Computed values

compound & symmetry & system & method & density of states at the Fermi level [states/(eV atom)] \\
\hline
Ni$_{2}$Si (dinickel silicide) & No. 62 & random distribution of Ni on the Si sublattice, defect concentration 19% on the Si sublattice, 6.2 per 100 sites overall, FM starting configuration & LDA on PBEsol geometries & 0.61 \\